Within a collision-limit estimate on ωB97M-V//PBE0-D3(BJ), the gas-phase reaction [Pb(NEtMe)2]2 → 2 Pb(NEtMe)2 (remark: not checked against measurements) is found to have a log10 of an upper bound on the high-pressure rate constant in s⁻¹ (200 °C) of 4.4, a log10 of an upper bound on the high-pressure rate constant in s⁻¹ (300 °C) of 7.1 and a log10 of an upper bound on the high-pressure rate constant in s⁻¹ (400 °C) of 9.0.
Within PBE0-D3(BJ)//ωB97X-D3(BJ), the gas-phase reaction e + SnCl3I → SnCl2I + Cl⁺ + 2e (remark: not checked against measurements) is found to have a thermochemical threshold energy at 0 K of 16.39 eV.
The reaction Al* + 3 F* + HNMe2(g) → Al vacancy + AlF2(NMe2)(g) + HF(g) at a top Al atom (originally bonded to 5 F) on amorphous AlF3 (1.39 nm² surface cell) was studied in ωB97M-V//r²SCAN+rVV10 (remark: r2SCAN+rVV10 missed its lab check on which materials etch; one site of one small amorphous model), where its overall reaction energy per atom removed equals 5.06 eV.
Vacancy-trapped sulfur in Rh (space group Fm-3m, #225) was studied in r²SCAN+rVV10 on rescaled r²SCAN geometries (remark: not checked against measurements), where its log10 of the vacancies per host atom needed to trap half of the S (100 °C) equals -42.5, its log10 of the vacancies per host atom needed to trap half of the S (400 °C) equals -24.4 and its log10 of the vacancies per host atom needed to trap half of the S (800 °C) equals -16.1.
The reaction Hf(NEtMe)4 → Hf(NEtMe)3* + NEtMe* (Hf(NEtMe)4 = tetrakis(ethylmethylamido)hafnium) on clean a-HfO2 surface (1.19 nm² periodic slab, gas held at 10 Pa) was studied in transition-state theory on ωB97M-V//r²SCAN+rVV10 (remark: r2SCAN+rVV10 missed its lab check on sticking probabilities; crowded by its periodic images; one patch of a glass that a learned potential made; the adsorbed molecule has a nearly broken bond), where its Arrhenius activation energy of the reaction from the adsorbed state (250 °C) equals 0.38 eV and its log10 of the rate constant of the reaction from the adsorbed state in s⁻¹ (250 °C) equals 8.4.
Within HSE06, Lu/Ta co-substituted Pca2₁ Hf0.5Zr0.5O2 (Lu on 12.5% of cation sites, Ta on 12.5% of cation sites) (fully relaxed, one Hf12Zr12Lu4Ta4O64 special quasirandom structure (SQS), single-domain, x_1 along the long axis and x_3 along P, with P referenced to fluorite) (remark: not checked against measurements) is found to have a piezoelectric constant e33 of -1.42 C/m², a piezoelectric constant e31 of -2.30 C/m², a piezoelectric constant e32 of -1.63 C/m², a piezoelectric constant e15 of -0.38 C/m² and a piezoelectric constant e24 of 0.59 C/m².
Isopropoxodimethylaluminium adsorbed on a full inhibitor layer of bis(dimethylamino)dimethylsilane (bound by SiMe2(NMe2)2 → SiC6H17N2* + ½ H2; 1.9 per nm²) on bare (0001) face of ruthenium (1.57 nm² supercell) was studied in rev-vdW-DF2//r²SCAN+rVV10 (remark: not checked against measurements), where its molecular adsorption energy (negative if bound) equals -1.04 eV.
Within B3LYP-D4/C-PCM, the first intermediate in the aqueous cleavage of the Si-Si bond of SiH-Si under the dimer of a nine-atom cage cut from Si(100) and capped with H (a cluster model of silicon) by OH⁻ (3 further explicit waters, etchant at 1 mol/L, associative path; at this point: adduct) is found to have a Si-Si distance (bond to the leaving group) of 2.354 Å, a Si-O distance (new bond) of 1.864 Å and an angle between the new bond and the bond to the leaving group of 92 degrees.
HBr adsorbed on β-Si3N4(0001) with 6.0 NH2 and 6.0 NH per nm² (coverage 0.67 per nm², intact) was studied in r²SCAN+rVV10 (remark: at best metastable, as a reacted form is lower in r2SCAN+rVV10), where its net Bader charge on the adsorbate equals -0.01 e and its vacuum level shift on adsorption equals -0.09 eV.
A surface O atom (bonded to 3 Al, and to W of the adsorbate; 0.1 Å below the adsorbate-free surface's top heavy atom) beside intact adsorbed W(NtBu)2(NMe2)2 on clean α-Al2O3(0001) (surface concentration Γ = 0.73 nm⁻²) was studied in r²SCAN ΔSCF on r²SCAN+rVV10 geometries (remark: its lab check passed, but had no case like this), where its core-level O 1s binding energy (from the vacuum level of the adsorbate-free surface, calibrated to one measured line) equals 535.27 eV, its core-level O 1s binding-energy shift (relative to the substrate's own line) equals -0.07 eV, its initial-state part of the O 1s shift (relative to the substrate's own line) equals -0.04 eV and its final-state (screening) part of the O 1s shift (relative to the substrate's own line) equals -0.03 eV.
Within ωB97X-D3(BJ), gaseous TiMe4⁺ (doublet, rearranged, cation of: tetramethyltitanium) is found to have a shortest Ti-C distance of 2.023 Å.
the isolated neutral Sr–Ba diatomic system (spin-polarized (unrestricted), lowest state found) was studied in scalar-relativistic MP2 (remark: unlike r2SCAN's), where its net number of unpaired spins (0.6 Å apart) equals 2, its net number of unpaired spins (0.7 Å apart) equals 0.00, its net number of unpaired spins (1.5 Å apart) equals 2, its net number of unpaired spins (1.6 Å apart) equals 2, its net number of unpaired spins (3.25 Å apart) equals 0.00 and its net number of unpaired spins (3.5 Å apart) equals 0.00.
polar orthorhombic (Pca21) HfO2 with Ba on 3.12% of the cation sites and compensating vacancies on 1.56% of the O sites ((111) film at +2% biaxial strain, one quasi-random Hf31BaO63 cell) was studied in r²SCAN+rVV10, where its density equals 10.135 g/cm³ and its effective polar phonon frequency equals 282 cm-1.
Within r²SCAN+rVV10, the reaction O-Mo(NtBu)2(NMe2)* + H → O-Mo(NtBu)2(NMeCH2)* + H2 (hydrogen abstraction by a radical; following O-H* + Mo(NtBu)2(NMe2)2 → O-Mo(NtBu)2(NMe2)* + HNMe2; the grafted Mo is bonded to one O of the surface) on α-cristobalite SiO2(101) with 4.9 single silanols per nm² (1.63 nm² cell) is found to have a zero-point correction to the adsorption energy before reaction of 0.01 eV and a zero-point correction to the reaction energy (from the separated reactants to the separated products) of -0.07 eV.
BH3 adsorbed on W(110) was studied in r²SCAN+rVV10//rev-vdW-DF2 (remark: the same calculation in rev-vdW-DF2 missed its lab check on binding energies), where its harmonic free energy of adsorption at 10 Pa (200 °C) equals -2.25 eV, its harmonic free energy of adsorption at 10 Pa (300 °C) equals -2.00 eV and its harmonic free energy of adsorption at 10 Pa (400 °C) equals -1.75 eV.
Within ωB97M-V//r²SCAN+rVV10, gaseous Al(CH3)3 (remark: only r2SCAN+rVV10 has a lab check's verdict) is found to have a dimerisation energy (per dimer, negative if bound) of -0.97 eV.
the N_O defect in a-In-Ga-O (In/Ga = 1/5) (on a threefold-coordinated O site with Ga (1.85, 1.86 Å) and In (2.18 Å) neighbors in the pristine host) was studied in HISS (remark: a learned potential made the glass; not checked against measurements, and a related check on crystals missed; one site in one model), where its transition level below conduction band (+1/-1) equals 0.98 eV and its transition level above valence band (+1/-1) equals 2.80 eV.
gaseous CdBr was studied in PBE0-D3(BJ), where its dipole moment equals 3.31 D, its HOMO energy equals -6.40 eV, its calculated HOMO-LUMO gap equals 2.63 eV, its zero-point energy equals 1.3 kJ/mol, its standard entropy at 298 K equals 265 J/(mol K) and its harmonic wavenumber of the strongest infrared band equals 219 cm-1.
Within RPBE, the bcc Ta(110) / bcc W(110) junction (stack given from the bottom up, maximum strain 2.1%, parallel close-packed rows) (remark: the same calculation in r2SCAN missed its lab check; an idealized interface) is found to have a work of adhesion (between the lower Ta and the upper W) of 5.71 J/m².
Within PBEsol on rescaled r²SCAN geometries, NbSi2 (space group P6222) (remark: not checked against measurements) is found to have a bulk ballistic conductance per area at 300 K (along [2-1-10]) of 0.360 ×10¹⁵ S/m².
An O atom (bonded to 2 In and 2 Zn at 2.07 to 2.16 Å) in amorphous In-Ga-Zn-O (In:Ga:Zn = 2:1:2) (non-defective cell, melt-quench realization 1) was studied in r2SCAN (remark: such values missed their lab check; a learned potential made the glass), where its quadrupole coupling C_Q of ¹⁷O equals -1.65 MHz and its field-gradient asymmetry η equals 0.52.
Within PBEsol + Boltzmann transport with a constant mean free path, V-phase Sc2AlSi2 (cell and coordinates from the r²SCAN meta-GGA) (remark: the same calculation in r2SCAN missed its lab check) is found to have an ordinary weak-field Hall coefficient at 295 K (negative if electron-like) (field along a) of 3.56 ×10⁻¹⁰ m³/C, an ordinary weak-field Hall coefficient at 295 K (negative if electron-like) (field along c) of -6.41 ×10⁻¹⁰ m³/C and an ordinary weak-field Hall coefficient at 295 K (negative if electron-like) (averaged over directions) of 0.238 ×10⁻¹⁰ m³/C.
Within scalar-relativistic ωB97M-V, the isolated neutral Co–Ru diatomic system (state: lowest found, energy reference: free atoms) (remark: not checked against measurements) is found to have an interaction energy (0.3 Å apart) of 7662.9 eV, an interaction energy (0.35 Å apart) of 5143.1 eV, an interaction energy (0.4 Å apart) of 3570.7 eV, an interaction energy (0.45 Å apart) of 2545.5 eV, an interaction energy (0.5 Å apart) of 1866.5 eV and an interaction energy (0.6 Å apart) of 1008.2 eV.
Within LC-ωPBE-D3(BJ)/SMD//B3LYP-D4, the aqueous cleavage of the Si-N bond of Si(OPO(OH)2)(OH)2-NHSiH3 (a cluster model of nitride in phosphoric acid) by F⁻ (microsolvated by 3 extra waters, 1 mol/L etchant, associative route) (remark: this method missed its lab check) is found to have a Gibbs energy of the reactant complex relative to the separated reactants (25 °C) of -29.6 kJ/mol, a Gibbs energy of the first transition state relative to the separated reactants (Si-F forms and H transfer, 25 °C) of 2.3 kJ/mol, a Gibbs energy of the first intermediate relative to the separated reactants (adduct, 25 °C) of -33.9 kJ/mol, a Gibbs energy of the second transition state relative to the separated reactants (2 H transfers, 25 °C) of -0.9 kJ/mol, a Gibbs energy of the second intermediate relative to the separated reactants (adduct, 25 °C) of -37.7 kJ/mol and a Gibbs energy of the third transition state relative to the separated reactants (Si-N breaks, 25 °C) of -22.0 kJ/mol.
B on Si's site next to a vacancy of Si in diamond cubic Si (space group Fd-3m) (net spin 0 μB at charge +1 and 1 μB at charge 0) was studied in r2SCAN (remark: the carrier changes its orbital on the way; a real capture probably passes through an excited state; such barriers missed their lab check, and real ones can be far lower), where its Marcus capture barrier (electron capture at charge +1) equals 0.58 eV, its classical capture barrier from the configuration-coordinate curves (hole capture at charge 0) equals 0.01 eV and its Marcus capture barrier (hole capture at charge 0) equals 0.00 eV.
Ag at the Σ17 (410)[001] symmetric tilt grain boundary in fcc Cu (1.26 solute atoms per nm²) was studied in RPBE (remark: the same calculation in r2SCAN missed its lab check), where its segregation energy from its most stable site in bulk Cu (negative if bound) (most stable site) equals -0.73 eV.
Within ωB97X-D3(BJ), gaseous ZrCl2(OiPr)⁻ (singlet, anion of: dichloro(isopropoxo)zirconium) is found to have a zero-point energy of 2.714 eV.
the gas-phase dissociative electron attachment e⁻ + InMeF → InF⁻ + CH3 was studied in PBE0-D3(BJ)//ωB97X-D3(BJ) (remark: not checked against measurements), where its thermochemical threshold energy at 0 K equals 0.25 eV.
Within r2SCAN, a Zn atom (bonded to 4 O; 3.12 Å from the defect) at an O vacancy (charge 0; the missing O was bonded to 2 In and 1 Zn; nearest metals Zn at 1.7 Å, In at 1.8 Å, In at 2.2 Å, Zn at 2.7 Å and Zn at 3.1 Å) in amorphous InGaZnO4 (remark: such values missed their lab check; a learned potential made the glass) is found to have a quadrupole coupling C_Q of ⁶⁷Zn of -33.7 MHz and a field-gradient asymmetry η of 0.32.
the aqueous oxidation of the Ge-Sn bond of GeF3-SnH3 (a cluster model of GeSn) by H2O2 (3 further explicit waters, etchant at 1 mol/L, multistep oxidation) was studied in LC-ωPBE-D3(BJ)/SMD//B3LYP-D4 (remark: this method missed its lab check), where its Gibbs energy barrier at 25 °C (largest rise from the reactants or any minimum reached first, even off the path) equals 127.1 kJ/mol and its log10 of the Eyring rate per bond in s⁻¹ (25 °C, 1 mol/L of etchant) equals -9.5.
Within ωB97M-V//ωB97X-D3(BJ), the gas-phase EI fragmentation C6F14 + e⁻ → [CF3CFCF2CF2CF2CF3]⁺ (rearrangement ion) + F + 2e⁻ (parent molecule: perfluorohexane) is found to have a thermochemical threshold energy at 0 K of 14.22 eV.
Substitutional Ti on the La site in hexagonal La2O3 (most favourable atomic arrangement for each defect charge) was studied in DD-r²SCAN (remark: the supercell may bias an open shell's anisotropy; not checked against measurements), where its slope of the formation energy with tensile biaxial strain in the (001) plane (charge 0) equals 153 meV/%, its slope of the formation energy with tensile strain under uniaxial stress along [100] (charge 0, minimum over orientations) equals 22 meV/% and its slope of the formation energy with tensile strain under uniaxial stress along [100] (charge 0, maximum over orientations) equals 33 meV/%.